Simulation summary

compound	symmetry	system	functional	remark	result
In vacancy decorated with 2 H atoms near the amorphous HfO$_{2}$/amorphous In$_{2}$O$_{3}$ interface	-	within non-crystalline In$_{2}$O$_{3}$, 0.8 Å from interface no. 1	TASK	one site in one model; a metastable level in HSE06; the glass itself may hold the carrier; involves a charge at which the stack's own anions bond to each other; the same calculation in HSE06 missed its lab check	ε(+1/0) − E$_{VBM}$, a-In$_{2}$O$_{3}$ 0.34 eV
single hydrogen solute atom on a substitutional site 4.6 Å below the (111) surface of platinum	-	H relaxed to one side of the vacancy, including the energy of vacancy formation	rev-vdW-DF2	-	signed vertical distance of H above the clean slab's top atoms -3.26 Å; off-center displacement of H 1.31 Å; shortest d(H–Pt) 1.83 Å; net Bader charge of H 0.04 e; maximum displacement of the host atoms 0.12 Å
(0001) surface of β-Si$_{3}$N$_{4}$ bearing 6.0 NH$_{2}$ and 6.0 NH per square nanometer	-	band of the symmetric N-H stretch of NH2 bonded to Hf (2 modes per cell) at the reacting site after the step N-Hf(NH2)(NEtMe)2* + NH3 → N-Hf(NH2)2(NEtMe)* + HNEtMe (earlier: Hf(NEtMe)4 binds at N-H and loses NEtMe as HNEtMe, then NH3 replaces the grafted group's NEtMe with NH2, releasing HNEtMe), in-plane cell area of 1.5 nm²	r²SCAN+rVV10	not checked against measurements; the product may have lower forms	infrared band strength per cell for out-of-plane polarisation 3.0 km/mol
the gas-phase dissociative ionization e⁻ + TaCl3(NMe2) → TaCl3 + NMe2⁺ (rearranged) + 2 e⁻	-	-	B2GP-PLYP-D3(BJ)//ωB97X-D3(BJ)	not checked against measurements; a ground state's spin is unsure	thermochemical onset at 0 K 9.68 eV
reaction Ir(cod)Cp(g) + 67/2 H2O2(g) → Ir(s) + 12 CO2(g) + CO(g) + 42 H2O(g)	-	cod: 1,5-cyclooctadiene	CCSD(T) with measured sublimation enthalpies	-	change in enthalpy on reaction, ΔH, at 298 K -110.65 eV
amorphous 2:3:1 indium-gallium-zinc oxide	-	O atom (neighbours Ga at 1.87 Å (which has 4 O), Zn at 1.93 Å (4 O), Zn at 2.00 Å (5 O), In at 2.38 Å (5 O)), no defects, quench #4, broadening = 1 eV, energy calibrated to expt. ZnO peak	r²SCAN with half a core hole	not checked against measurements; a learned potential made the glass	maximum cross-section σ$_{max}$ of the 1st of 2 O K-edge absorption peaks 1.42 Mb; σ$_{abs}$ at O K-edge peak 2 of 2 0.49 Mb
pristine (001) surface of β-Mo$_{2}$N	-	ordered monolayer of the phosphonic acid C6H7O3P (R-PO(OH)2 → RPO3H* + ½ H2, R = phenyl), packing density 3.69 molecules/nm², 2 per supercell	rev-vdW-DF2	this kind of calculation missed its lab check; r2SCAN+rVV10's magnetism here may be an artefact; protons moved, so the layer isn't quite the equation's product	molecular layer thickness, taken as the vertical distance from the uncoated surface's top atom to the layer's top atom, H not counted 6.8 Å
amorphous In-Ga-O with In:Ga = 3:1	-	Ga atom (neighbours O at 1.82, 1.83, 1.83 and 1.94 Å; nearest metal In at 3.06 Å; 3.17 Å from the defect) at interstitial H (charge +1; as a hydroxyl; nearest metals Ga at 2.5 Å, In at 2.5 Å, Ga at 2.7 Å, In at 2.7 Å and Ga at 3.0 Å)	DFT (r2SCAN)	such values missed their lab check; a learned potential made the glass; includes a lasting rearrangement of the glass	⁷¹Ga quadrupolar coupling constant C_Q 26.2 MHz; EFG asymmetry parameter η 0.06
vacuum-separated ZrO$_{2}$ (111) slab containing 6 cation planes and constructed from the non-centrosymmetric orthorhombic structure (space group Pca2_1)	-	polar axis c, with 1 × (OH⁻ added on the positive face and H⁺ added on the negative face), doped with 2 N for O and 1 O vacancy per 46 Å² cell, dopants in the outermost cation layer at the polarization's positive face	PBEsol on r²SCAN+rVV10 geometries	the same calculation in r2SCAN+rVV10 missed its lab check; includes a lasting rearrangement of the host; the doped film is only metastable with the dopants in the middle	E$_{seg}$ relative to the film center (negative favors segregation) -0.834 eV per N
ordered Ga$_{0.875}$Al$_{0.125}$As	F$\bar{4}$3m	Ga-site Mo ($\mathrm{Mo_{Ga}}$), ordered compound, not a random alloy, Wyckoff site 4a, 4 × As at d$_{avg}$ = 2.46 Å	r²SCAN with HSE06 band edges	-	maximum stable charge state, q$_{max}$ 1 e; lower limit of the stable charge states -1 e
bare (010) β-Ga$_{2}$O$_{3}$	-	surface O atom (bonded to 2 Ga, and to Hf of the adsorbate; 0.5 Å above the adsorbate-free surface's top heavy atom) beside intact adsorbed HfCl4, at a coverage of 0.73/nm²	r²SCAN on r²SCAN+rVV10 geometries	the surface is metastable, as it has a lower form; at best metastable, as a reacted form is lower; a bond of the surface opens	ground-state partial charge on O from Bader analysis -1.28 e; Bader charge of O with the core hole (hole charge included) -0.79 e
Zn2SnO4	P4122	Sc on Sn's site, with the pure elements as reservoirs	rev-vdW-DF2 with HSE06 band edges	not checked against measurements	defect formation energy with E$_{F}$ halfway between the VBM and CBM -3.23 eV; ground-state defect charge for E$_{F}$ − E$_{V}$ = E$_{g}$/2 -1 e